{"compound": "Y/H co-substituted polar orthorhombic Hf0.5Zr0.5O2, Y at 3.12% of the cation sublattice and H at 1.56% of the anion sublattice", "system": "no applied stress, one quasirandom Zr16Hf15YO63H supercell, single-domain homogeneous reversal, Pbcm-mediated, O crossing from one side of the cation planes to the other", "method": "r2SCAN+rVV10", "remark": "this method missed its lab check; real films switch at far lower fields", "intrinsic coercive field from the path's steepest slope (forward) [MV/cm]": 15.1, "intrinsic coercive field from the path's steepest slope (backward) [MV/cm]": 15.1}
{"compound": "HfO2:Tm (Pca2₁, 12.5% cation-site substitution, 3.12% of O sites vacant for charge balance)", "system": "no applied stress, one quasirandom Hf28Tm4O62 supercell, single-domain homogeneous reversal, Pbcm-mediated, O crossing from one side of the cation planes to the other", "method": "DFT (LDA)", "remark": "the same calculation in r2SCAN+rVV10 missed its lab check; real films switch at far lower fields", "intrinsic coercive field from the path's steepest slope (forward) [MV/cm]": 26.0, "intrinsic coercive field from the path's steepest slope (backward) [MV/cm]": 29.6}
{"compound": "HfO2 (polar orthorhombic, No. 29) doped with Al and V on 3.12% and 3.12% of the cation sites respectively", "system": "σ = 0, one Hf30AlVO64 SQS supercell, coherent polarization reversal with polar/spacer layer exchange", "method": "DFT (LDA)", "remark": "the same calculation in r2SCAN+rVV10 missed its lab check; real films switch at far lower fields", "intrinsic coercive field from the path's steepest slope (forward) [MV/cm]": 15.8, "intrinsic coercive field from the path's steepest slope (backward) [MV/cm]": 15.7}
{"compound": "wz-Al0.67Sc0.33N alloyed with As at an anion fraction of 8.33%", "system": "fully relaxed, one Al32Sc16N44As4 SQS, uniform switching through the layered hexagonal (P6_3/mmc) structure", "method": "DFT-PBEsol", "remark": "the same calculation in r2SCAN+rVV10 missed its lab check; real films switch at far lower fields", "intrinsic coercive field from the path's steepest slope (forward) [MV/cm]": 21.1, "intrinsic coercive field from the path's steepest slope (backward) [MV/cm]": 21.9}